DFT results

## a-InGaZnO (In:Ga:Zn = 5:1:3), H atom (of a hydroxyl; nearest O at 0.985 and 2.30 Å; its O has In at 2.19 Å (which has 6 O), In at 2.32 Å (5 O), In at 2.41 Å (6 O); H at 1.59 Å) at two interstitial H from a split H2 (charge 0; as one H on metal and a hydroxyl; the metals nearest to either H are Zn at 1.7 Å, Zn at 2.0 Å, In at 2.5 Å, In at 2.6 Å and In at 2.6 Å)
LAK on r2SCAN geometries results
remark: such values missed their lab check, which had only other elements; a learned potential made the glass
²H QCC (C_Q): 0.236 MHz
quadrupole asymmetry parameter η: 0.04

## amorphous indium-gallium oxide (1:1 In:Ga), H atom (neighbours Ga at 1.65 Å (which has 4 O), In at 1.94 Å (5 O); nearest O at 2.35 and 2.48 Å; H at 2.05 Å) at an O vacancy holding two H (charge 0; as two H on metals; the missing O was bonded to 2 In and 2 Ga; nearest metals Ga at 2.2 Å, Ga at 2.2 Å, In at 2.3 Å, In at 2.8 Å and In at 3.4 Å)
LAK on r2SCAN geometries results
remark: such values missed their lab check, which had only other elements; a learned potential made the glass
²H QCC (C_Q): 0.052 MHz
quadrupole asymmetry parameter η: 0.85

## amorphous In-Ga-Zn oxide (In:Ga:Zn = 2:3:1), H atom (neighbours Ga at 1.59 Å (which has 3 O); nearest O at 2.53 and 2.59 Å) at an O vacancy holding two H (charge +2; as one H on metal and a hydroxyl; the missing O was bonded to 1 In and 2 Ga; nearest metals Ga at 1.8 Å, In at 2.2 Å, Ga at 2.5 Å, Ga at 3.4 Å and Ga at 3.8 Å)
HSE06 on r2SCAN geometries results
remark: such values missed their lab check, which had only other elements; a learned potential made the glass
²H QCC (C_Q): 0.066 MHz
quadrupole asymmetry parameter η: 0.18

## amorphous indium-gallium oxide (2:1 In:Ga), H atom (neighbours Ga at 1.83 Å (which has 5 O), In at 1.84 Å (4 O); nearest O at 2.66 and 2.67 Å) at an O vacancy holding one H (charge +1; as H on metal; the missing O was bonded to 2 In and 1 Ga; nearest metals In at 1.9 Å, Ga at 2.0 Å, In at 2.5 Å, In at 3.4 Å and In at 3.4 Å)
HSE06 on r2SCAN geometries results
remark: such values missed their lab check, which had only other elements; a learned potential made the glass
²H QCC (C_Q): 0.058 MHz
quadrupole asymmetry parameter η: 0.21

## In<sub>2</sub>O<sub>3</sub> with an amorphous structure, H atom (of a hydroxyl; nearest O at 0.974 and 2.34 Å; its O has In at 2.11 Å (which has 6 O), In at 2.20 Å (6 O), In at 2.33 Å (6 O)) at interstitial H (charge +1; as a hydroxyl; nearest metals In at 2.5 Å, In at 2.6 Å, In at 2.6 Å, In at 3.0 Å and In at 3.4 Å)
LAK on r2SCAN geometries results
remark: such values missed their lab check, which had only other elements; a learned potential made the glass
²H QCC (C_Q): 0.273 MHz
quadrupole asymmetry parameter η: 0.05

## a-InGaZnO (In:Ga:Zn = 3:1:2), H atom (neighbours In at 1.79 Å (which has 4 O), In at 2.10 Å (5 O); nearest O at 2.51 and 2.58 Å) at an O vacancy holding two H (charge 0; as two H on metals; the missing O was bonded to 4 In; nearest metals In at 2.1 Å, In at 2.2 Å, In at 2.5 Å, In at 2.5 Å and Ga at 3.6 Å)
r2SCAN meta-GGA results
remark: such values missed their lab check, which had only other elements; a learned potential made the glass
²H QCC (C_Q): 0.054 MHz
quadrupole asymmetry parameter η: 0.28

## amorphous indium-zinc oxide (1:2 In:Zn), H atom (neighbours Zn at 1.68 Å (which has 3 O), Zn at 1.76 Å (3 O), In at 1.97 Å (3 O); nearest O at 2.74 and 2.74 Å) at an O vacancy with two H 4.3 Å away (charge 0; as two H on metals; the missing O was bonded to 4 In; the metals nearest to the vacant site are In at 2.2 Å, In at 2.7 Å, In at 2.7 Å, In at 2.9 Å and Zn at 3.0 Å)
r2SCAN meta-GGA results
remark: such values missed their lab check, which had only other elements; a learned potential made the glass; includes a lasting rearrangement of the glass
²H QCC (C_Q): -0.053 MHz
quadrupole asymmetry parameter η: 0.14

## amorphous indium-gallium oxide (1:5 In:Ga), H atom (of a hydroxyl; nearest O at 0.972 and 2.09 Å; its O has Ga at 1.89 Å (which has 4 O), Ga at 1.91 Å (5 O)) at interstitial H (charge -1; as a hydroxyl; nearest metals Ga at 2.5 Å, Ga at 2.6 Å, Ga at 2.8 Å, Ga at 3.0 Å and Ga at 3.2 Å)
r2SCAN meta-GGA results
remark: such values missed their lab check, which had only other elements; a learned potential made the glass; metals trap two of the electrons, and in HSE06 such forms are almost never as stable as charge +1; includes a lasting rearrangement of the glass
²H QCC (C_Q): 0.271 MHz
quadrupole asymmetry parameter η: 0.09

## amorphous In-Ga-Zn oxide (In:Ga:Zn = 3:2:1), H atom (neighbours Ga at 1.62 Å (which has 4 O), In at 2.40 Å (5 O); nearest O at 2.51 and 2.51 Å) at an O vacancy holding one H (charge +1; as H on metal; the missing O was bonded to 2 In, 1 Ga and 1 Zn; nearest metals Ga at 1.8 Å, Zn at 2.1 Å, In at 2.2 Å, In at 2.5 Å and In at 3.4 Å)
LAK on r2SCAN geometries results
remark: such values missed their lab check, which had only other elements; a learned potential made the glass
²H QCC (C_Q): 0.068 MHz
quadrupole asymmetry parameter η: 0.10

## a-InGaZnO (In:Ga:Zn = 1:3:6), H atom (of a hydroxyl; nearest O at 0.976 and 1.94 Å; its O has Ga at 1.96 Å (which has 5 O), Zn at 2.00 Å (4 O)) at interstitial H (charge +1; as a hydroxyl; nearest metals Ga at 2.4 Å, Zn at 2.6 Å, Zn at 2.6 Å, Ga at 2.8 Å and Zn at 3.1 Å)
HSE06 on r2SCAN geometries results
remark: such values missed their lab check, which had only other elements; a learned potential made the glass
²H QCC (C_Q): 0.265 MHz
quadrupole asymmetry parameter η: 0.03

## Ga<sub>2</sub>O<sub>3</sub> with an amorphous structure, H atom (neighbours Ga at 1.77 Å (which has 4 O), Ga at 1.77 Å (4 O); nearest O at 2.48 and 2.53 Å) at an O vacancy holding two H (charge +2; as one H on metal and a hydroxyl; the missing O was bonded to 3 Ga; nearest metals Ga at 1.8 Å, Ga at 1.8 Å, Ga at 2.3 Å, Ga at 2.9 Å and Ga at 3.3 Å)
HSE06 on r2SCAN geometries results
remark: such values missed their lab check, which had only other elements; a learned potential made the glass
²H QCC (C_Q): 0.067 MHz
quadrupole asymmetry parameter η: 0.38

## amorphous gallium-zinc oxide (2:1 Ga:Zn), H atom (of a hydroxyl; nearest O at 0.990 and 1.65 Å; its O has Ga at 1.89 Å (which has 4 O), Zn at 2.09 Å (4 O), Zn at 2.45 Å (5 O)) at interstitial H (charge -1; as a hydroxyl; nearest metals Ga at 2.2 Å, Ga at 2.2 Å, Zn at 2.4 Å, Ga at 2.9 Å and Ga at 3.1 Å)
r2SCAN meta-GGA results
remark: such values missed their lab check, which had only other elements; a learned potential made the glass; metals trap two of the electrons
²H QCC (C_Q): 0.209 MHz
quadrupole asymmetry parameter η: 0.13

## a-InGaZnO (In:Ga:Zn = 1:1:2), H atom (neighbours Ga at 1.65 Å (which has 3 O), Zn at 1.87 Å (3 O); nearest O at 2.81 and 2.92 Å) at an O vacancy holding one H (charge +1; as H on metal; the missing O was bonded to 1 Ga and 2 Zn; nearest metals Ga at 1.9 Å, Zn at 1.9 Å, Zn at 2.5 Å, Ga at 3.3 Å and Zn at 3.4 Å)
r2SCAN meta-GGA results
remark: such values missed their lab check, which had only other elements; a learned potential made the glass
²H QCC (C_Q): 0.064 MHz
quadrupole asymmetry parameter η: 0.23

## amorphous gallium-zinc oxide (1:1 Ga:Zn), H atom (neighbours Zn at 1.72 Å (which has 3 O), Zn at 1.83 Å (3 O), Ga at 2.08 Å (4 O); nearest O at 2.46 and 2.65 Å) at an O vacancy holding one H (charge +1; as H on metal; the missing O was bonded to 1 Ga and 3 Zn; nearest metals Zn at 1.9 Å, Zn at 1.9 Å, Ga at 2.0 Å, Zn at 2.4 Å and Zn at 3.7 Å)
r2SCAN meta-GGA results
remark: such values missed their lab check, which had only other elements; a learned potential made the glass
²H QCC (C_Q): 0.051 MHz
quadrupole asymmetry parameter η: 0.43

## amorphous InGaZnO4 of low density (5.24 g/cm³), H atom (neighbours Zn at 1.53 Å (which has 3 O), In at 2.39 Å (6 O); nearest O at 2.49 and 2.52 Å) at an O vacancy with one H 4.2 Å away (charge -1; as H on metal; the missing O was bonded to 2 In and 1 Zn; the metals nearest to the vacant site are In at 1.6 Å, In at 1.8 Å, Zn at 2.2 Å, Zn at 2.6 Å and In at 3.4 Å)
r2SCAN meta-GGA results
remark: such values missed their lab check, which had only other elements; a learned potential made the glass; metals trap two of the electrons, and in HSE06 such forms are almost never as stable as charge +1
²H QCC (C_Q): 0.076 MHz
quadrupole asymmetry parameter η: 0.12

## a-InGaZnO (In:Ga:Zn = 5:1:6), H atom (neighbours Zn at 1.54 Å (which has 3 O), In at 2.03 Å (4 O); nearest O at 2.34 and 2.77 Å) at an O vacancy with one H 2.6 Å away (charge -1; as H on metal; the missing O was bonded to 2 In and 2 Zn; the metals nearest to the vacant site are In at 1.6 Å, In at 1.9 Å, Zn at 2.6 Å, Zn at 2.7 Å and Zn at 2.9 Å)
HSE06 on r2SCAN geometries results
remark: such values missed their lab check, which had only other elements; a learned potential made the glass; it may ionize in a larger cell; metals trap two of the electrons, and in HSE06 such forms are almost never as stable as charge +1
²H QCC (C_Q): 0.084 MHz
quadrupole asymmetry parameter η: 0.21

## amorphous In-Ga-Zn oxide (In:Ga:Zn = 1:1:4), H atom (neighbours In at 1.83 Å (which has 5 O), In at 2.06 Å (4 O), Zn at 2.16 Å (4 O); nearest O at 2.34 and 2.51 Å) at interstitial H (charge -1; as H on metal; nearest metals In at 1.8 Å, In at 2.1 Å, Zn at 2.2 Å, Zn at 2.4 Å and Zn at 3.2 Å)
LAK on r2SCAN geometries results
remark: such values missed their lab check, which had only other elements; a learned potential made the glass; usually not the lowest form at this charge
²H QCC (C_Q): 0.038 MHz
quadrupole asymmetry parameter η: 0.66

## a-InGaZnO (In:Ga:Zn = 3:1:1), H atom (neighbours Ga at 1.62 Å (which has 3 O), In at 2.02 Å (4 O); nearest O at 2.67 and 2.78 Å) at an O vacancy holding two H (charge +2; as one H on metal and a hydroxyl; the missing O was bonded to 2 In and 1 Ga; nearest metals Ga at 1.7 Å, In at 2.3 Å, In at 2.9 Å, In at 3.3 Å and Zn at 3.4 Å)
r2SCAN meta-GGA results
remark: such values missed their lab check, which had only other elements; a learned potential made the glass; includes a lasting rearrangement of the glass
²H QCC (C_Q): 0.068 MHz
quadrupole asymmetry parameter η: 0.30

## amorphous indium-zinc oxide (1:3 In:Zn), H atom (neighbours Zn at 1.75 Å (which has 3 O), In at 1.87 Å (3 O); nearest O at 2.41 and 2.55 Å) at an O vacancy holding two H (charge 0; as two H on metals; the missing O was bonded to 3 In and 1 Zn; nearest metals In at 1.7 Å, Zn at 2.3 Å, In at 2.4 Å, In at 2.7 Å and In at 3.6 Å)
LAK on r2SCAN geometries results
remark: such values missed their lab check, which had only other elements; a learned potential made the glass
²H QCC (C_Q): 0.060 MHz
quadrupole asymmetry parameter η: 0.30

## a-InGaZnO (In:Ga:Zn = 2:1:2), H atom (neighbours Ga at 1.55 Å (which has 3 O), Ga at 1.92 Å (4 O); nearest O at 2.23 and 2.52 Å) at interstitial H (charge -1; as H on metal; nearest metals Ga at 1.6 Å, Ga at 1.9 Å, Zn at 3.1 Å, In at 3.1 Å and Ga at 3.4 Å)
LAK on r2SCAN geometries results
remark: such values missed their lab check, which had only other elements; a learned potential made the glass; usually not the lowest form at this charge; includes a lasting rearrangement of the glass
²H QCC (C_Q): 0.086 MHz
quadrupole asymmetry parameter η: 0.24

## a-InGaZnO (In:Ga:Zn = 10:1:1), H atom (neighbours In at 1.74 Å (which has 4 O); nearest O at 2.71 and 2.75 Å) at an O vacancy with one H 2.5 Å away (charge -1; as H on metal; the missing O was bonded to 3 In and 1 Ga; the metals nearest to the vacant site are Ga at 1.6 Å, In at 2.1 Å, In at 2.2 Å, In at 2.4 Å and In at 3.6 Å)
HSE06 on r2SCAN geometries results
remark: such values missed their lab check, which had only other elements; a learned potential made the glass; the structure isn't a minimum in HSE06; metals trap two of the electrons, and in HSE06 such forms are almost never as stable as charge +1
²H QCC (C_Q): 0.057 MHz
quadrupole asymmetry parameter η: 0.02

## amorphous indium-gallium oxide (3:1 In:Ga), H atom (neighbours In at 1.79 Å (which has 4 O), In at 1.88 Å (5 O); nearest O at 2.51 and 2.52 Å) at interstitial H (charge -1; as H on metal; nearest metals In at 1.8 Å, In at 1.9 Å, In at 3.0 Å, In at 3.1 Å and In at 3.1 Å)
LAK on r2SCAN geometries results
remark: such values missed their lab check, which had only other elements; a learned potential made the glass; usually not the lowest form at this charge
²H QCC (C_Q): 0.077 MHz
quadrupole asymmetry parameter η: 0.15

## amorphous indium-zinc oxide (1:5 In:Zn), H atom (of a hydroxyl; nearest O at 1.014 and 1.55 Å; its O has Zn at 1.94 Å (which has 4 O), Zn at 1.97 Å (4 O), Zn at 2.40 Å (4 O)) at interstitial H (charge +1; as a hydroxyl; nearest metals Zn at 2.3 Å, Zn at 2.4 Å, Zn at 2.5 Å, Zn at 2.6 Å and Zn at 3.1 Å)
HSE06 on r2SCAN geometries results
remark: such values missed their lab check, which had only other elements; a learned potential made the glass
²H QCC (C_Q): 0.160 MHz
quadrupole asymmetry parameter η: 0.07

## amorphous In-Ga-Zn oxide (In:Ga:Zn = 2:1:1), H atom (neighbours In at 1.84 Å (which has 5 O), Ga at 1.89 Å (5 O); nearest O at 2.35 and 2.48 Å) at interstitial H (charge -1; as H on metal; nearest metals In at 1.8 Å, Ga at 1.9 Å, Ga at 2.7 Å, Ga at 3.2 Å and In at 3.2 Å)
LAK on r2SCAN geometries results
remark: such values missed their lab check, which had only other elements; a learned potential made the glass; the structure isn't a minimum in HSE06; usually not the lowest form at this charge; includes a lasting rearrangement of the glass
²H QCC (C_Q): 0.061 MHz
quadrupole asymmetry parameter η: 0.23